First-principles data

M'-LuTaO4 in No. 13, Lu 4d core level, reference: lutetium, in space group 194 | r2SCAN meta-GGA | XPS chemical shift -1.52 eV | initial-state contribution to the core-level shift -3.59 eV | core-level shift due to final-state effects 2.07 eV
β-Ga2O3 in C2/m | r2SCAN meta-GGA | Ga rms displacement from equilibrium along a, ⟨u_a²⟩^(1/2), at 298 K 0.065 Å | u_rms(Ga) along b at 298 K 0.060 Å | 298 K rms displacement ⟨u_c²⟩^(1/2) of gallium atoms 0.064 Å | O rms displacement from equilibrium along a, ⟨u_a²⟩^(1/2), at 298 K 0.074 Å | u_rms(O) along b at 298 K 0.068 Å | 298 K rms displacement ⟨u_c²⟩^(1/2) of oxygen atoms 0.074 Å
ZnGaAsS in No. 160, electrons | r2SCAN + spin-orbit coupling | peak τ-scaled power factor σS²/τ at room temperature under the constraint abs(S) ≥ 100 μV K⁻¹ 1.4 ×10¹⁰ W/(m K² s) | peak τ-scaled power factor σS²/τ at 600 K under the constraint abs(S) ≥ 100 μV K⁻¹ 4.0 ×10¹⁰ W/(m K² s)
SmVO4 in I41/amd | r2SCAN meta-GGA | Fröhlich coupling constant α for electrons 2.67 | E_b (electron polaron) 169 meV | polaron mass for electrons 2.0 m_0 | hole Fröhlich parameter α_h 5.92 | effective longitudinal optical phonon frequency 61 meV
Sr3V2O6 in No. 2 | r2SCAN+U and PBEsol+U | optical dielectric constant 5.17 | ionic dielectric constant 11.9 | refractive index 2.27 | birefringence Δn 0.409 | normal-incidence reflectance below the band gap 0.152 | electronic polarizability 20.2 Å³ per formula unit
AlVO4 in No. 2, electrons | r2SCAN + spin-orbit coupling (remark: The electrons are so heavy that they may hop rather than move in bands, which the calculation assumes) | absolute Seebeck coefficient S(T = 300 K) at doping level N = 1e+18 cm⁻³ -811 μV K⁻¹ | absolute Seebeck coefficient S(T = 300 K) at doping level N = 1e+19 cm⁻³ -612 μV K⁻¹ | absolute Seebeck coefficient S(T = 300 K) at doping level N = 1e+20 cm⁻³ -414 μV K⁻¹ | absolute Seebeck coefficient S(T = 300 K) at doping level N = 1e+21 cm⁻³ -217 μV K⁻¹
K6CoSe4 in No. 186 | r2SCAN+rVV10 (remark: without LO-TO splitting) | top zone-centre optical mode 203 cm⁻¹
Mo3S4 in R-3 | r2SCAN meta-GGA | 298 K rms displacement ⟨u_c²⟩^(1/2) of molybdenum atoms 0.075 Å | root mean square atomic displacement (Mo, ⊥ c, 298 K) 0.075 Å | 298 K rms displacement ⟨u_c²⟩^(1/2) of sulfur atoms 0.084 Å | root mean square atomic displacement (S, ⊥ c, 298 K) 0.087 Å
SrAg2GeSe2S2 in C2 | HSE06 hybrid DFT | optical dielectric constant 6.19 | refractive index 2.49 | birefringence Δn 0.243 | normal-incidence reflectance below the band gap 0.182 | electronic polarizability 29.3 Å³ per formula unit
CaAl2SiO6 in Cc | r2SCAN meta-GGA (remark: signs depend on the cell's orientation) | piezoelectric strain tensor component d11 -1.2 pC/N | piezoelectric strain tensor component d12 -1.6 pC/N | piezoelectric strain tensor component d13 0.6 pC/N | piezoelectric strain tensor component d15 2.5 pC/N | piezoelectric strain tensor component d24 0.6 pC/N | piezoelectric strain tensor component d26 -0.9 pC/N
MoTeO6 in No. 148, electrons | HSE06 + spin-orbit coupling | absolute Seebeck coefficient S(T = 600 K) at doping level N = 1e+18 cm⁻³ -630 μV K⁻¹ | absolute Seebeck coefficient S(T = 600 K) at doping level N = 1e+19 cm⁻³ -433 μV K⁻¹ | absolute Seebeck coefficient S(T = 600 K) at doping level N = 1e+20 cm⁻³ -241 μV K⁻¹ | absolute Seebeck coefficient S(T = 600 K) at doping level N = 1e+21 cm⁻³ -90 μV K⁻¹
Ba2ZnAsP in No. 59 | r2SCAN+rVV10 (remark: without LO-TO splitting) | top zone-centre optical mode 247 cm⁻¹
CdBeO2 in No. 122 | r2SCAN meta-GGA | powder SHG coefficient 3.42 pm/V | largest nonlinear optical coefficient d with fundamental and second harmonic polarised in the same direction 4.68 pm/V | Miller δ 0.100 pm/V
Ga2SiTe in No. 122 | HSE06 + spin-orbit coupling | intrinsic carrier density at 900 K 2.5e+16 cm^-3
Mg5CoO6 in No. 12 | r2SCAN+U | constant-volume specific heat (Cv, 298 K) 0.813 J/(g K)
Ba3(BO3)2 in R-3c, electrons | HSE06 + spin-orbit coupling | absolute Seebeck coefficient S(T = 600 K) at doping level N = 1e+18 cm⁻³ -528 μV K⁻¹ | absolute Seebeck coefficient S(T = 600 K) at doping level N = 1e+19 cm⁻³ -336 μV K⁻¹ | absolute Seebeck coefficient S(T = 600 K) at doping level N = 1e+20 cm⁻³ -187 μV K⁻¹ | absolute Seebeck coefficient S(T = 600 K) at doping level N = 1e+21 cm⁻³ -119 μV K⁻¹
MgZn2P2 in No. 164, electrons | HSE06 + spin-orbit coupling | peak τ-scaled power factor σS²/τ at room temperature under the constraint abs(S) ≥ 100 μV K⁻¹ 13 ×10¹⁰ W/(m K² s) | peak τ-scaled power factor σS²/τ at 600 K under the constraint abs(S) ≥ 100 μV K⁻¹ 52 ×10¹⁰ W/(m K² s)
TeSO4 in No. 46, holes | HSE06 + spin-orbit coupling | absolute Seebeck coefficient S(T = 900 K) at doping level N = 1e+18 cm⁻³ 806 μV K⁻¹ | absolute Seebeck coefficient S(T = 900 K) at doping level N = 1e+19 cm⁻³ 608 μV K⁻¹ | absolute Seebeck coefficient S(T = 900 K) at doping level N = 1e+20 cm⁻³ 409 μV K⁻¹ | absolute Seebeck coefficient S(T = 900 K) at doping level N = 1e+21 cm⁻³ 208 μV K⁻¹
MnOF in No. 74, temp. 300 K | r2SCAN+U | phonon frequency below which 50% of the heat is carried for a grain size of 100 nm 111 cm⁻¹ | phonon frequency below which 90% of the heat is carried for a grain size of 100 nm 332 cm⁻¹
MgZnPdF6 in P-31c | r2SCAN meta-GGA | average on-site force constant of Mg 198 N/m | average on-site force constant of Zn 185 N/m | average on-site force constant of Pd 204 N/m | average on-site force constant of F 114 N/m
AgAsF6 in No. 225 | r2SCAN meta-GGA (remark: has imaginary modes; without LO-TO splitting) | top zone-centre optical mode 661 cm⁻¹
MgHgTe2 in P-4m2 | r2SCAN + spin-orbit coupling (remark: The undoped crystal's own electrons and holes change the coefficient by 10 μV/K or more up to 10¹⁸ per cm³ at 900 K, and the second set's often at heavier doping and lower temperature too. Those values hang on the gap, and on giving electrons and holes the same relaxation time. r2SCAN usually makes a gap too narrow. HSE06 gives these bands a gap of 1.13 eV) | intrinsic carrier density at 600 K 4.7e+15 cm^-3 | intrinsic carrier density at 900 K 1.4e+17 cm^-3
monoclinic GaAlO3, temp. 600 K | r2SCAN meta-GGA | cubic anharmonic force as a percentage of the harmonic force at classical thermal displacements 18 | 4ph percentage of the scattering rate of heat-carrying modes 7 | coherence contribution to lattice thermal conductivity in percent 5
stannite Cu2CdSnSe4 in I-42m, holes | r2SCAN + spin-orbit coupling (remark: The undoped crystal's own electrons and holes change the coefficient by 10 μV/K or more up to 10¹⁹ per cm³ at 300 K, up to 10²⁰ at 600 K and up to 10²⁰ at 900 K, and the second set's often at heavier doping and lower temperature too. Those values, of which some even have their sign reversed, hang on the gap, and on giving electrons and holes the same relaxation time. r2SCAN can close a real gap) | absolute Seebeck coefficient S(T = 600 K) at doping level N = 1e+18 cm⁻³ -46 μV K⁻¹ | absolute Seebeck coefficient S(T = 600 K) at doping level N = 1e+19 cm⁻³ 23 μV K⁻¹ | absolute Seebeck coefficient S(T = 600 K) at doping level N = 1e+20 cm⁻³ 231 μV K⁻¹ | absolute Seebeck coefficient S(T = 600 K) at doping level N = 1e+21 cm⁻³ 115 μV K⁻¹